r2SCAN+U predicts that MgCrF5 in Immm has an electron density-of-states effective mass of 3.1 m_0, an effective density of states in the conduction band at room temperature of 1.4e+20 per cm³, an energy separation to the next conduction band of the same spin of 0.28 eV, a hole mass of 22 m_0, a hole DOS effective mass of 15 m_0 and an effective density of states in the valence band at room temperature of 1.5e+21 per cm³.
r2SCAN+U+rVV10 gives KBiMn2Cl8 in P-1 an electron density-of-states effective mass of 3.9 m_0, an effective density of states in the conduction band at room temperature of 1.9e+20 per cm³, an energy separation to the next conduction band of the same spin of 0.11 eV, a hole mass of 5.1 m_0, a hole DOS effective mass of 4.1 m_0 and an effective density of states in the valence band at room temperature of 2.1e+20 per cm³.
r2SCAN+U gives Cs2TlUCl8 in P2/m an electron density-of-states effective mass of 12 m_0, an effective density of states in the conduction band at room temperature of 1e+21 per cm³, an energy separation to the next conduction band of the same spin of 0.00 eV, a separation between the spin-up and spin-down conduction band minima of 0.45 eV, a hole mass of 4.3 m_0 and a hole DOS effective mass of 5.5 m_0.
r2SCAN+U gives LiMnGe2O6 in C2/c an electron density-of-states effective mass of 2.2 m_0, an effective density of states in the conduction band at room temperature of 8.3e+19 per cm³, an energy separation to the next conduction band of the same spin of 1.55 eV, a hole mass of 6.3 m_0, a hole DOS effective mass of 8.4 m_0 and an effective density of states in the valence band at room temperature of 6.1e+20 per cm³.
DFT (r2SCAN) predicts that TlPaGeO5 in C2/c has an electron density-of-states effective mass of 25 m_0, an effective density of states in the conduction band at room temperature of 3.2e+21 per cm³, an energy separation between the two lowest conduction bands of 0.00 eV, a hole mass of 1.7 m_0, a hole DOS effective mass of 1.8 m_0 and an effective density of states in the valence band at room temperature of 6.1e+19 per cm³.
r2SCAN+U predicts that V3OF7 in C2221 has an electron density-of-states effective mass of 3.5 m_0, an effective density of states in the conduction band at room temperature of 1.6e+20 per cm³, an energy separation to the next conduction band of the same spin of 0.00 eV, a separation between the spin-up and spin-down conduction band minima of 1.31 eV, a hole mass of 11 m_0 and a hole DOS effective mass of 9.4 m_0.
r2SCAN+rVV10 gives Rb3Na2CuP2 in P63/mmc an electron density-of-states effective mass of 0.28 m_0, an effective density of states in the conduction band at room temperature of 3.7e+18 per cm³, an energy separation between the two lowest conduction bands of 0.54 eV, a hole mass of 2.4 m_0, a hole DOS effective mass of 4.2 m_0 and an effective density of states in the valence band at room temperature of 2.2e+20 per cm³.
r2SCAN+U gives Tl3FeF6 in P21/c an electron density-of-states effective mass of 29 m_0, an effective density of states in the conduction band at room temperature of 4e+21 per cm³, an energy separation to the next conduction band of the same spin of 0.00 eV, a hole mass of 2.5 m_0, a hole DOS effective mass of 3.3 m_0 and an effective density of states in the valence band at room temperature of 1.5e+20 per cm³.
r2SCAN+U predicts that Na2Co(SeO4)2 in P-1 has an electron density-of-states effective mass of 0.62 m_0, an effective density of states in the conduction band at room temperature of 1.2e+19 per cm³, an energy separation to the next conduction band of the same spin of 0.33 eV, a hole mass of 6.8 m_0, a hole DOS effective mass of 11 m_0 and an effective density of states in the valence band at room temperature of 9.6e+20 per cm³.
r2SCAN+U predicts that Bi2FeTiO6 in P1 has an electron density-of-states effective mass of 1.0 m_0, an effective density of states in the conduction band at room temperature of 2.5e+19 per cm³, an energy separation to the next conduction band of the same spin of 0.09 eV, a hole mass of 11 m_0, a hole DOS effective mass of 9.5 m_0 and an effective density of states in the valence band at room temperature of 7.4e+20 per cm³.
r2SCAN+U predicts that LiV2O5 in Pmn21 has an electron density-of-states effective mass of 18 m_0, an effective density of states in the conduction band at room temperature of 1.9e+21 per cm³, an energy separation to the next conduction band of the same spin of 0.00 eV, a hole mass of 7.5 m_0, a hole DOS effective mass of 11 m_0 and an effective density of states in the valence band at room temperature of 8.9e+20 per cm³.
r2SCAN+U gives Tl2AgFeF6 in R-3 an electron density-of-states effective mass of 46 m_0, an effective density of states in the conduction band at room temperature of 7.8e+21 per cm³, an energy separation to the next conduction band of the same spin of 0.00 eV, a hole mass of 1.9 m_0, a hole DOS effective mass of 3.3 m_0 and an effective density of states in the valence band at room temperature of 1.5e+20 per cm³.